Simulation summary

HSE06+D3(BJ) gives Cu2VSe4 (P-42m) an electronic density of states near the Fermi level (within about 0.4 eV) of 0.441 states/eV per atom.
PBEsol predicts that PdRu6 (C2/m) has an electronic density of states near the Fermi level (within about 0.4 eV) of 1.082 states/eV per atom.
r²SCAN+SOC gives Ag8SbAs2 (C2/m) an electronic density of states near the Fermi level (within about 0.4 eV) of 0.224 states/eV per atom.
PBEsol predicts that Se replacing P in BaPdCu5P2 (P4/mmm) (1 in 8) has an electronic density of states near the Fermi level (within about 0.4 eV) of 0.390 states/eV per atom.
r2SCAN gives Hf replacing Zr in CrZrCN (R3m) (14.3% Hf) (remark: not the ground state) an electronic density of states near the Fermi level (within about 0.4 eV) of 0.279 states/eV per atom, a spin polarisation near the Fermi level of 60.19 %, a cell spin magnetic moment of 19.02 Bohr magnetons and a largest on-site spin moment of 2.518 Bohr magnetons.
PBEsol gives Y substituting for In in In6GaN7 (R-3) (1 in 12) an electronic density of states near the Fermi level (within about 0.4 eV) of 0.089 states/eV per atom.
PBEsol gives Pb replacing Sb (5-fold site) in LaCu2Sb2 (Cmme) (1 in 12) an electronic density of states near the Fermi level (within about 0.4 eV) of 0.288 states/eV per atom.
GFN1-xTB (tight binding) gives Bi substituting for Mo (site 2 of 2) in ZrWMo2S8 (P3m1) (1 in 8) (remark: doubtful: it relaxed to a cell whose proportions differ from the given one's by over 8%) an electronic density of states near the Fermi level (within about 0.4 eV) of 0.213 states/eV per atom.
HSE06 predicts that a neutral Ca-on-Ba antisite in BaCaN4 (C2) (24-atom cell) has an electronic density of states near the Fermi level (within about 0.4 eV) of 0.373 states/eV per atom.
PBEsol predicts that a neutral Hf vacancy in HfTi2TaN4 (Pmm2) (32-atom cell) has an electronic density of states near the Fermi level (within about 0.4 eV) of 0.320 states/eV per atom.
r²SCAN+SOC predicts that Pd5Al2 (C2/c) has an electronic density of states near the Fermi level (within about 0.4 eV) of 0.372 states/eV per atom.
PBEsol gives a neutral Al vacancy defect in La3AuAl3Si2 (P31m) (27-atom cell) an electronic density of states near the Fermi level (within about 0.4 eV) of 0.474 states/eV per atom.
MGGAC predicts that Cl replacing O in nickel aluminate (NiAl2O4) (I4_1/amd) (1 in 16) has an electronic density of states near the Fermi level (within about 0.4 eV) of 0.157 states/eV per atom, a spin polarisation near the Fermi level of -100 %, a cell spin magnetic moment of 7 Bohr magnetons and a largest on-site spin moment of 1.758 Bohr magnetons.
r2SCAN predicts that a neutral Ba antisite on the Ca site (next to 4 Ba, 6 Ca and 2 Sr) in Ba3Sr3Ca8 (P-1) (28-atom cell) has an electronic density of states near the Fermi level (within about 0.4 eV) of 1.284 states/eV per atom.
PBEsol predicts that ordered Sn0.5Ge0.4Si0.1 (Cm) has an electronic density of states near the Fermi level (within about 0.4 eV) of 0.070 states/eV per atom.
r2SCAN predicts that Ta substituting for Nb in TiNbCo4Al2 (P-4m2) (1 in 4) has an electronic density of states near the Fermi level (within about 0.4 eV) of 0.762 states/eV per atom.
mBEEF gives Cl replacing P in Y6SbP2Se3 (P-1) (1 in 6) an electronic density of states near the Fermi level (within about 0.4 eV) of 0.349 states/eV per atom.
PBEsol predicts that Fe replacing Pt in Cr3Si-type V3Pt (1 in 8) has an electronic density of states near the Fermi level (within about 0.4 eV) of 1.172 states/eV per atom.
vdW-DF3-opt2 predicts that Y6SbTe3S2 (C2/m) has an electronic density of states near the Fermi level (within about 0.4 eV) of 0.434 states/eV per atom.
PBEsol predicts that La6Ga2NO (Fm-3m) has an electronic density of states near the Fermi level (within about 0.4 eV) of 0.603 states/eV per atom.
vdW-DF-C09 predicts that Hf2InTe4 (P2/m) has an electronic density of states near the Fermi level (within about 0.4 eV) of 0.445 states/eV per atom.
OFR2 predicts that W substituting for Sc in ScFe4Ga (F-43m) (1 in 4) has an electronic density of states near the Fermi level (within about 0.4 eV) of 0.812 states/eV per atom, a spin polarisation near the Fermi level of -12.92 %, a cell spin magnetic moment of 27.84 Bohr magnetons and a largest on-site spin moment of 2.031 Bohr magnetons.
r²SCAN+D3(BJ)-ATM predicts that AgCu5Zn4 (P4/mmm) (remark: doubtful) has an electronic density of states near the Fermi level (within about 0.4 eV) of 0.225 states/eV per atom.
SOGGA gives Co3NiP4 (Pm) an electronic density of states near the Fermi level (within about 0.4 eV) of 0.561 states/eV per atom.